[GLLB-SC] wurtsalt ZnZrN₂ [P3m1, trigonal]: calculated energy gap at the GLLB-SC level = 3.86 eV
[GLLB-SC] InAlN2 [Pna21]: calculated energy gap at the GLLB-SC level = 2.91 eV [observed: Al0.5In0.5N (alloy, wurtzite, P63mc): optical gap = 2.56 eV (film, sputtered on sapphire, degenerate n-type 10^20-10^21 cm-3, Burstein-Moss shifted)]